DFT results

* orthorhombic Ag₁₀PtAu (Fmmm, orthorhombic): BEEF-vdW mean density of states in a window of roughly ±0.4 eV centred on E_F 0.282 states/eV per atom, energy relative to the composition-weighted average of Ag₅Pt and Ag₅Au in their Pmmm forms -2.792 meV atom⁻¹
* LiTaRuPb (F-43m): DFT-LDA computed minimum direct band gap 1.426 eV
* Al5AsSb4 (R3m): r2SCAN meta-GGA (remark: doubtful: two programs disagree under PBEsol) c lattice constant 52.69 Å
* ZrRu2Si (Fm-3m), -1% uniaxial strain along [001]: HSE06 hybrid DFT computed band gap E_g 0.8 eV
* trigonal Zr₃S₂Se₄ (P3̄m1, trigonal): rVV10+SOC lowest optical-branch frequency at the BZ center (negative for an imaginary mode) 21.53 1/cm
* orthorhombic TiZrGe (Pmm2, orthorhombic): r2SCAN meta-GGA formation energy -0.7 eV atom⁻¹
* wurtzite CdSe, under biaxial strain of +2% in the (101̄0) plane, other dimensions fixed: Stillinger-Weber (force field) E_strained − E_unstrained 8.616 meV atom⁻¹, mean in-plane stress (negative in compression) 2.421 GPa
* Ag2HgSnS2Te2 (Fmm2): HSE06 hybrid DFT electron band mass 0.09 mₑ
* orthorhombic Mg₄ZnO₅ (Immm, orthorhombic), external pressure of 4 GPa: r2SCAN meta-GGA volume 9 Å³ per atom
* hexagonal Mg₂CoSn (P6₃/mmc, hexagonal), uniaxial strain ε = -2% along [112̄0]: r2SCAN+rVV10 volume 18 Å³ per atom
* monoclinic TaPd₅ (P2/m, monoclinic): TM mean density of states in a window of roughly ±0.4 eV centred on E_F 0.534 states/eV per atom
* Sc4NiCu3 (P4/mmm): TM formation energy -0.3 eV atom⁻¹
* trigonal SrRuTeO₆ (P312, trigonal), external pressure of 20 GPa: r2SCAN+D3(BJ) magnetic moment 0.2 μ_B/atom
* 1T-VTe₂ (P3̄m1, trigonal), +6.75% [11̄00]/[112̄0] shear strain: r2SCAN+D3(BJ) magnetic moment 0.4 μ_B/atom
* monoclinic Mg₂Hg₄SeS₅ (Cm, monoclinic): r2SCAN+D3(BJ) (remark: doubtful: it includes the strain energy of another functional's geometry) energy relative to the composition-weighted average of MgHg₂S₃ and MgHg₂Se₃ in their Cmc21 forms 7.742 meV atom⁻¹
* orthorhombic CSi₁₁ (Pmm2, orthorhombic): r2SCAN meta-GGA VRH shear modulus G 75.32 GPa, Young's modulus (Voigt–Reuss–Hill average) 182.3 GPa, Voigt-Reuss-Hill Poisson ratio ν_VRH 0.210, calculated Vickers hardness (empirical relation) 11.37 GPa, polycrystalline longitudinal sound velocity 9.175 km s⁻¹, isotropic aggregate V_S 5.559 km s⁻¹